## clean Co(0001) surface, surface Co atom (bonded to 9 Co, and to S of the adsorbate; 0.1 Å above the adsorbate-free surface's top heavy atom; one of 2 alike) beside reacted BuSH (split into C4H9S (on Co) and H (on Co)), coverage 1.19 per nm²
PBEsol ΔSCF on r2SCAN+rVV10 geometries results
remark: its lab check passed, but had no case like this; its calibration, in a metal, may not carry over; other products may be lower; about the mean of a spin-split line
core-level Co 2p3/2 binding energy (from the Fermi level, calibrated to one measured line): 778.17 eV

## (111)-oriented CoSi2 with a bare surface ending in the atomic planes Si, Co, Si, surface Co atom (bonded to 7 Si, and to Mo of the adsorbate; 0.2 Å below the adsorbate-free surface's top heavy atom) beside reacted MoF6 (split into F4Mo (on Co and Si) and 2 × F (on Si)), coverage 0.91 per nm²
r2SCAN ΔSCF on r2SCAN+rVV10 geometries results
remark: its lab check passed, but had no case like this; its calibration, in a metal, may not carry over; other products may be lower
core-level Co 2p3/2 binding energy (from the Fermi level, calibrated to one measured line): 779.11 eV

## bare (001) surface of C54-TiSi2, Co atom (in C5H5Co; bonded to 5 C, and to 2 Si and 2 Ti of the surface) of reacted CoCp(CO)2 (split into C5H5Co (on Si and Ti), CO (on Ti) and CO (on Si and Ti)), coverage 0.64 per nm²
RPBE ΔSCF on r2SCAN+rVV10 geometries results
remark: its lab check passed, but had no case like this; the thin slab distorts; the surface is metastable, as it has a lower form; its calibration, in a metal, may not carry over; other products may be lower; less sure for a transition metal in a compound
core-level Co 2p3/2 binding energy (from the Fermi level, calibrated to one measured line): 778.57 eV

## pristine TiN(100), Co atom (bonded to 4 C, and to N and Ti of the surface) of intact adsorbed CoCp(CO)2, coverage 0.86 per nm²
RPBE ΔSCF on r2SCAN+rVV10 geometries results
remark: its lab check passed, but had no case like this; partly dissociated, with a bond stretched by over 18%; its calibration, in a metal, may not carry over; less sure for a transition metal in a compound
core-level Co 2p3/2 binding energy (from the Fermi level, calibrated to one measured line): 779.35 eV

## hydrogen-passivated Si(100)-2×1 surface with a single H on every dimer atom, Co atom (in C3CoNO4; bonded to 3 C and N) of reacted Co(CO)3(NO) (inserted into a surface Si-Si bond), coverage 0.85 per nm²
PBEsol ΔSCF on r2SCAN+rVV10 geometries results
remark: its lab check passed, but had no case like this; its calibration, in a metal, may not carry over; other products may be lower; less sure, as electrons probably drifted into a level that the hole pulls down; less sure for a transition metal in a compound
core-level Co 2p3/2 binding energy (from the vacuum level of the adsorbate-free surface, calibrated to one measured line): 785.13 eV

## (110) surface of molybdenum with a 2×1 superstructure of oxygen in threefold hollows at half-monolayer coverage, Co atom (bonded to 7 C) of intact adsorbed CoCp(CO)2, coverage 0.89 per nm²
r2SCAN ΔSCF on r2SCAN+rVV10 geometries results
remark: its lab check passed, but had no case like this; its calibration, in a metal, may not carry over; less sure for a transition metal in a compound
core-level Co 2p3/2 binding energy (from the Fermi level, calibrated to one measured line): 779.24 eV